Computed values

1. methylated amorphous SiO2 (a model of SiOCH), with 2.8 Si-CH3 and 1.4 OH per nm², reaction [C4H12NSi]* + Ru(PhEt)(Et-chd) → [C4H12NSi]Ru(PhEt)* + Et-chd (Ru(PhEt)(Et-chd) = (1-ethyl-1,4-cyclohexadiene)(ethylbenzene)ruthenium) at a full inhibitor layer of bis(dimethylamino)dimethylsilane (bound by SiMe2(NMe2)2 + H* → SiC4H12N* + C2H7N; 0.7 per nm²), 1.45 nm² cell, gas at 10 Pa: transition-state theory on rev-vdW-DF2//r2SCAN+rVV10 (remark: not checked against measurements; from a constrained structure, not a true saddle; one patch of a glass that a learned potential made; the slab may have a lower form; with estimated vibrations) log k (base 10, k in s⁻¹) for the surface reaction from the adsorbed state at 250 °C -14.9